rev-vdW-DF2 gives Al in place of one Ni atom 3.3 Å below the Ni/Si-terminated NiSi(010) surface (axes b < a < c) a height of Al above the clean surface's top atoms of -3.22 Å, a displacement of Al from the lattice site of 0.15 Å, a distance from Al to the nearest Si of 2.44 Å, a distance from Al to the nearest Ni of 2.55 Å, a Bader charge of Al of 1.85 e and a largest displacement of a host atom of 0.27 Å.